DFT results

Formula & Space group & Case & Theory & Result \\
\hline
orthorhombic CsH$_{2}$I & Pmmn, #59 & +0.8% (001) biaxial strain & MS2 & V/N 32.0 Å³ per atom \\
MgS & R3m & - & TASK & calculated band gap E$_{g}$ 5.96 eV \\
trigonal AlW$_{2}$Zr$_{3}$C$_{2}$ & P3m1, #156 & - & SCAN & density of states within about 0.2 eV of the Fermi energy 0.681 states/eV per atom \\
Ag2CdSiTe4 & I-42m & - & r²SCAN & frequency of the lowest Γ-point optical mode (negative values denote imaginary frequencies) 28.41 1/cm \\